Computed values

| Formula | Symmetry | System | Theory | Remark | Result |
|---|---|---|---|---|---|
| tetragonal AuFrI₂Cl | #139 | (100)-oriented surface, 16.2 Å thick film | HSE06 | - | calculated bandgap energy 1.71 eV |
| rhombohedral Cd₃ZnSTe₃ | #160 | - | PBEsol | - | mean atomic volume 30.1 Å^3/atom |
| Sr2Pt3Ga4Sn | P-4m2 | neutral Ga vacancy (site 1 of 3), 30-atom cell | r2SCAN | - | mean outward NN displacement Δr around the defect 0.036 Å; maximum atomic displacement in the host lattice 0.073 Å |
| trigonal Ga₈TeSe₆S | #156 | neutral Ga monovacancy (site 6 of 8), 48 atoms/cell | rVV10 | - | calculated energy gap between occupied and unoccupied states 0.000 eV |
| CuAu-ordered InCuS₂ | - | Mn-for-Cu substitution, 1 out of 8 | r2SCAN | doubtful: the moment doesn't fit the electron count, so bands are partly filled on this k-mesh | total magnetization of the cell 4.963 Bohr magnetons; highest spin magnetic moment among all atomic sites 4.305 Bohr magnetons |
| Co3GaAl2Zn | C2/m | - | PBEsol | - | DOS near EF (about ±0.4 eV) 0.535 states/eV per atom; degree of spin polarisation around EF 5.95 %; highest spin magnetic moment among all atomic sites 0.202 Bohr magnetons |
| hexagonal SnMn₃ | #194 | (101̄0)-oriented surface, 9.3 Å thick film | PBEsol | doubtful | average nearest-neighbour interatomic distance 2.422 Å; film thickness measured between the outermost atomic centers 8.102 Å; shortest nearest-neighbor distance 2.295 Å |
| Nb2WGe6 | C222 | - | AM05 | - | DOS near EF (about ±0.4 eV) 0.356 states/eV per atom |
| hexagonal AlFe₆Ge | #187 | - | LDA | - | DOS near EF (about ±0.4 eV) 0.860 states/eV per atom; degree of spin polarisation around EF -27.78 %; highest spin magnetic moment among all atomic sites 2.201 Bohr magnetons |
| monoclinic Al₄Ga₂N₅As | #8 | neutral N monovacancy (site 3 of 5), 24 atoms/cell | r2SCAN | - | DOS near EF (about ±0.4 eV) 0.126 states/eV per atom |
| monoclinic HgCsFCl₂ | #11 | - | PBEsol | - | mean atomic volume 27.6 Å^3/atom |
| tetragonal Mg₃BN₃ | #123 | - | DD-PBE0 | - | calculated widest DOS gap near the Fermi level EF 1.641 eV; calculated energy gap between occupied and unoccupied states 1.641 eV |
| tetragonal VY₂AsO₈ | #119 | - | PBEsol | - | bulk modulus B0 137 GPa |
| vacancy-ordered double perovskite ZrRb₂Cl₆ | #225 | (111)-oriented surface, 17.5 Å thick film | LDA | - | calculated direct band gap 3.590 eV |
| rhombohedral Al₃RhHf₂ | #166 | neutral Al on the Rh site, 24-atom host supercell, chemical potentials taken from the elemental phases | LDA | doubtful: it includes the strain energy of another functional's geometry | E_form 1.23 eV |
| tetragonal Ir₅Ta₄Hf | #123 | - | PBEsol | - | DOS near EF (about ±0.2 eV) 0.752 states/eV per atom; GH 101.3 GPa; Young's modulus (Voigt–Reuss–Hill average) 271.7 GPa; C11 444.2 GPa; C12 172.3 GPa; C13 213.9 GPa |
| cubic ZnCuNiTa | #216 | Au-for-Zn substitution, 1 out of 8 | r2SCAN+rVV10 | - | DOS near EF (about ±0.4 eV) 0.454 states/eV per atom |
| TiHf₂S₄Se₂ | - | neutral S monovacancy (next to 3 Hf) in a sheet, 27 atoms/cell | PBEsol | doubtful: the moment doesn't fit the electron count, so bands are partly filled on this k-mesh | total magnetization of the cell 0.999 Bohr magnetons; highest spin magnetic moment among all atomic sites 0.168 Bohr magnetons |
| orthorhombic AlAu₂Ca | #62 | Zn-for-Al substitution, 1 out of 8 | HSE06 | - | DOS near EF (about ±0.4 eV) 0.281 states/eV per atom |
| monoclinic ordered Hf₀.₅Ti₀.₅Se₂ | #12 | - | r2SCAN+D3(BJ) | - | mean atomic volume 23.5 Å^3/atom |
| Zn₂SiO₄-II | - | Zr-for-Zn substitution, 1 out of 8 | PBEsol | - | substitutional energy -1.40 eV |
| trigonal Ag₃Co₄Ir | #156 | (112̄0)-oriented surface, 4.0 Å thick film | r2SCAN+rVV10 | - | DOS near EF (about ±0.2 eV) 0.601 states/eV per atom; highest spin magnetic moment among all atomic sites 2.182 Bohr magnetons |
| MnCoGa | I4mm | - | PBEsol | - | cell parameter a 2.959 Å; unit-cell edge length c 8.281 Å; mass density 8.410 g/cc; average nearest-neighbour interatomic distance 2.477 Å; shortest nearest-neighbor distance 2.471 Å |
| tetragonal SnNa₂F₆ | #136 | neutral Na interstitial, 36-atom host supercell, chemical potentials taken from the elemental phases | LDA | doubtful: it includes the strain energy of another functional's geometry | E_form -0.76 eV |
| LiCa4B3N6 | Im-3m | - | HSE06 | - | calculated widest DOS gap near the Fermi level EF 3.344 eV; calculated energy gap between occupied and unoccupied states 3.344 eV |
| cubic CoMn₃ | #225 | Fe-for-Mn substitution (next to 8 Mn), 1 out of 24 | PBEsol+DMFT | - | maximum PM-phase persistent d-shell moment 2.440 Bohr magnetons; largest instantaneous d-shell moment m_inst 2.949 Bohr magnetons |
| rhombohedral Hg₂Cd₄SSe₅ | #146 | Al-for-Hg substitution (site 1 of 2), 1 out of 4 | r2SCAN | - | calculated widest DOS gap near the Fermi level EF 0.549 eV; calculated energy gap between occupied and unoccupied states 0.000 eV |
| tetragonal Ti₂HfGe₂ | #127 | - | r2SCAN | - | cell parameter a 6.987 Å; unit-cell edge length c 3.459 Å |
| triclinic Ga₂Ag₃Sr | #2 | neutral C in an interstitial position, 24 atoms/cell | SOGGA | - | DOS near EF (about ±0.4 eV) 0.420 states/eV per atom |
| monoclinic InAlCr₂Se₆ | #8 | - | r2SCAN+rVV10 | - | electron effective mass m* 0.78 m₀ |
| Sn3As2S6 | P-3 | (10-11) surface, 8.8 Å film | HISS | - | calculated bandgap energy 1.96 eV |
| triclinic Ge₂Bi₂Te₅ | #1 | As-for-Te substitution (site 10 of 10), 1 out of 20 | vdW-DF3-opt2 | doubtful: it includes the strain energy of another functional's geometry | substitutional energy 0.69 eV |